Crystal & Symmetry & Theory & Heat of formation [eV per atom] \\
\hline
Ca2N & R-3m & r2SCAN+rVV10 & -0.9 \\
YTm$_2$SiO$_5$N & Cmc2$_1$ & r2SCAN & -3.4 \\